DFT results

Crystal; Space group; Method; Result
Cu2InGaTe2Se2; C2; r2SCAN+rVV10; "square root of the a-axis mean-square displacement of Ga at 298 K 0.112 Å; √⟨u_b²⟩ of Ga at 298 K 0.107 Å; rms vibrational amplitude of gallium in the c direction at 298 K 0.110 Å; square root of the a-axis mean-square displacement of Te at 298 K 0.104 Å; √⟨u_b²⟩ of Te at 298 K 0.105 Å; rms vibrational amplitude of tellurium in the c direction at 298 K 0.106 Å"
Na4PbGe2S6; C2; r2SCAN; "square root of the a-axis mean-square displacement of Ge at 298 K 0.097 Å; √⟨u_b²⟩ of Ge at 298 K 0.097 Å; rms vibrational amplitude of germanium in the c direction at 298 K 0.096 Å; square root of the a-axis mean-square displacement of S at 298 K 0.114 Å; √⟨u_b²⟩ of S at 298 K 0.115 Å; rms vibrational amplitude of sulfur in the c direction at 298 K 0.118 Å"
BaFe2(PO4)2; P1; r2SCAN+U; "square root of the a-axis mean-square displacement of Ba at 298 K 0.094 Å; √⟨u_b²⟩ of Ba at 298 K 0.095 Å; rms vibrational amplitude of barium in the c direction at 298 K 0.103 Å; rms vibrational amplitude of iron in the c direction at 298 K 0.089 Å"
NaScP2S6; Fdd2; r2SCAN; "square root of the a-axis mean-square displacement of P at 298 K 0.132 Å; √⟨u_b²⟩ of P at 298 K 0.117 Å; rms vibrational amplitude of phosphorus in the c direction at 298 K 0.109 Å; square root of the a-axis mean-square displacement of S at 298 K 0.150 Å; √⟨u_b²⟩ of S at 298 K 0.138 Å; rms vibrational amplitude of sulfur in the c direction at 298 K 0.132 Å"
Na2ZnSi2O6; Fdd2; r2SCAN; "square root of the a-axis mean-square displacement of Na at 298 K 0.113 Å; √⟨u_b²⟩ of Na at 298 K 0.105 Å; rms vibrational amplitude of sodium in the c direction at 298 K 0.144 Å; square root of the a-axis mean-square displacement of Zn at 298 K 0.090 Å; √⟨u_b²⟩ of Zn at 298 K 0.084 Å; rms vibrational amplitude of zinc in the c direction at 298 K 0.096 Å"
YScGe2O7; C2; r2SCAN; "square root of the a-axis mean-square displacement of Y at 298 K 0.070 Å; √⟨u_b²⟩ of Y at 298 K 0.073 Å; rms vibrational amplitude of yttrium in the c direction at 298 K 0.096 Å; square root of the a-axis mean-square displacement of Sc at 298 K 0.066 Å; √⟨u_b²⟩ of Sc at 298 K 0.070 Å; rms vibrational amplitude of scandium in the c direction at 298 K 0.072 Å"
SrGeS2; Pm; r2SCAN; "square root of the a-axis mean-square displacement of S at 298 K 0.109 Å; √⟨u_b²⟩ of S at 298 K 0.103 Å; rms vibrational amplitude of sulfur in the c direction at 298 K 0.094 Å"
AgSc(SeO4)2; C2/m; r2SCAN; "square root of the a-axis mean-square displacement of Ag at 298 K 0.168 Å; √⟨u_b²⟩ of Ag at 298 K 0.227 Å; rms vibrational amplitude of silver in the c direction at 298 K 0.127 Å; square root of the a-axis mean-square displacement of Sc at 298 K 0.098 Å; √⟨u_b²⟩ of Sc at 298 K 0.086 Å; rms vibrational amplitude of scandium in the c direction at 298 K 0.118 Å"
Ba3In2As4; C2/m; r2SCAN+rVV10; rms vibrational amplitude of indium in the c direction at 298 K 0.105 Å
LaCoIrO6; P312; r2SCAN+U; "rms vibrational amplitude of lanthanum in the c direction at 298 K 0.069 Å; La RMS displacement ⊥ c at 298 K 0.094 Å; rms vibrational amplitude of cobalt in the c direction at 298 K 0.073 Å; Co RMS displacement ⊥ c at 298 K 0.063 Å; rms vibrational amplitude of iridium in the c direction at 298 K 0.070 Å; Ir RMS displacement ⊥ c at 298 K 0.060 Å"
Sr2YGaS5; Cmc21; r2SCAN; "square root of the a-axis mean-square displacement of Ga at 298 K 0.088 Å; √⟨u_b²⟩ of Ga at 298 K 0.101 Å; rms vibrational amplitude of gallium in the c direction at 298 K 0.099 Å; square root of the a-axis mean-square displacement of S at 298 K 0.090 Å; √⟨u_b²⟩ of S at 298 K 0.102 Å; rms vibrational amplitude of sulfur in the c direction at 298 K 0.099 Å"
CoMnP2O7; P1; r2SCAN+U; "square root of the a-axis mean-square displacement of P at 298 K 0.064 Å; √⟨u_b²⟩ of P at 298 K 0.068 Å; rms vibrational amplitude of phosphorus in the c direction at 298 K 0.069 Å; square root of the a-axis mean-square displacement of O at 298 K 0.096 Å; √⟨u_b²⟩ of O at 298 K 0.097 Å; rms vibrational amplitude of oxygen in the c direction at 298 K 0.098 Å"
Tl2CdGeTe4; I-42m; r2SCAN+rVV10; "rms vibrational amplitude of tellurium in the c direction at 298 K 0.133 Å; Te RMS displacement ⊥ c at 298 K 0.133 Å"
BaAg2SiSe2S2; C2; r2SCAN+rVV10; "square root of the a-axis mean-square displacement of Ag at 298 K 0.195 Å; √⟨u_b²⟩ of Ag at 298 K 0.162 Å; rms vibrational amplitude of silver in the c direction at 298 K 0.134 Å; square root of the a-axis mean-square displacement of Ba at 298 K 0.109 Å; √⟨u_b²⟩ of Ba at 298 K 0.113 Å; rms vibrational amplitude of barium in the c direction at 298 K 0.124 Å"
YInSe3; R3m; r2SCAN+rVV10; "rms vibrational amplitude of yttrium in the c direction at 298 K 0.118 Å; Y RMS displacement ⊥ c at 298 K 0.091 Å; rms vibrational amplitude of indium in the c direction at 298 K 0.115 Å; In RMS displacement ⊥ c at 298 K 0.113 Å; rms vibrational amplitude of selenium in the c direction at 298 K 0.111 Å; Se RMS displacement ⊥ c at 298 K 0.105 Å"
BaSiAs2; I-42d; r2SCAN+rVV10; "rms vibrational amplitude of barium in the c direction at 298 K 0.124 Å; Ba RMS displacement ⊥ c at 298 K 0.102 Å; rms vibrational amplitude of silicon in the c direction at 298 K 0.095 Å; Si RMS displacement ⊥ c at 298 K 0.089 Å; rms vibrational amplitude of arsenic in the c direction at 298 K 0.125 Å; As RMS displacement ⊥ c at 298 K 0.089 Å"